Calculated properties

hexagonal H4AsF (P6_3mc) | PBE (remark: doubtful) | directionally averaged hole effective mass (harmonic mean): 4.268 mₑ